amorphous multicomponent oxide with In, Ga and Zn cations in a mole ratio of 2:1:1, O atom (of a hydroxyl; neighbours Zn at 2.03 Å (which has 4 O), In at 2.21 Å (5 O), In at 2.38 Å (7 O); H at 0.969 Å; 0.97 Å from the defect) at an O vacancy holding two H (charge +2; as one H on metal and a hydroxyl; the missing O was bonded to 3 In and 1 Zn; nearest metals Zn at 1.8 Å, In at 2.1 Å, In at 2.4 Å, In at 2.4 Å and Ga at 3.8 Å); LAK on r²SCAN geometries (remark: such values missed their lab check; a learned potential made the glass); nuclear quadrupole coupling constant C_Q of ¹⁷O -7.03 MHz; quadrupolar asymmetry parameter η$_Q$ 0.36
zinc-blende Ge$_{0.5}$Si$_{0.5}$, calcium substitutional on germanium; DFT (r2SCAN); d$_{NN}$(Ca–Si) at q = 0 2.74 angstrom; displacement of Ca from the lattice site in charge state 0 1.23 angstrom; d$_{NN}$(Ca–Si) at q = -1 2.76 angstrom; displacement of Ca from the lattice site in charge state -1 1.17 angstrom; d$_{NN}$(Ca–Si) at q = -2 2.78 angstrom; displacement of Ca from the lattice site in charge state -2 1.14 angstrom